Simulation summary

crystal; space group; case; method; remark; surface energy [J/m2]
Ta2NbGe6; C222; (001) surface, 20.2 Å film; RPBE; doubtful: it includes the strain energy of another functional's geometry; 1.5